Calculated properties

r2SCAN meta-GGA gives Zr2Rh5Ir (Pbam) a bulk modulus of 240 GPa.
r2SCAN+rVV10 gives PS3F (Pc) a bulk modulus of 12 GPa.
r2SCAN meta-GGA predicts that Ti4GeAsN2 (P-6m2) has a bulk modulus of 182 GPa.
r2SCAN+rVV10 predicts that RbK5As2 (P3m1) has a bulk modulus of 15 GPa.
r2SCAN+U predicts that BaTi8O16 (P-1) has a bulk modulus of 129 GPa.
r2SCAN meta-GGA gives Mg2Rh3Bi (P-3m1) a bulk modulus of 140 GPa.
r2SCAN meta-GGA predicts that ScSi (scandium monosilicide) (Pnma) has a bulk modulus of 107 GPa.
r2SCAN+rVV10 gives VSbO2F6 (P-1) a bulk modulus of 17 GPa.
r2SCAN meta-GGA gives Mn5Sn7 (I4mm) a bulk modulus of 54 GPa.
r2SCAN meta-GGA gives Na2SrV4O12 (P4/nbm) a bulk modulus of 45 GPa.
r2SCAN meta-GGA gives Sc2PtSb (Amm2) a bulk modulus of 102 GPa.
r2SCAN meta-GGA predicts that Mg7Ag2Ga (P3m1) has a bulk modulus of 48 GPa.
r2SCAN meta-GGA predicts that Y3ScPd4 (Pmmm) has a bulk modulus of 101 GPa.
r2SCAN meta-GGA predicts that PrNi3 (R-3m) has a bulk modulus of 130 GPa.
r2SCAN meta-GGA gives TaNbSi2As2 (P4mm) a bulk modulus of 164 GPa.
r2SCAN meta-GGA gives Ti5Co3 (P4/mmm) a bulk modulus of 143 GPa.